First-principles data

According to vdW-DF-C09, Cu at the Mg position (CuMg) in Cd₃MgS₂Se₂ [P3m1] (1 out of 4) (remark: doubtful: the moment doesn't fit the electron count, so bands are partly filled on this k-mesh) has a calculated maximum gap around the Fermi energy of 0.989 eV and a calculated gap between the highest occupied and lowest unoccupied levels of 0.000 eV.